Calculated properties

When Al3CuPtRu in I4/mmm, tetragonal is calculated with HISS (remark: doubtful: the cell and its end members may not have kept one structure), the E_mix (ref. Ru2CuAl3 and Pt2CuAl3, both P4/mmm) is -43.76 meV/atom.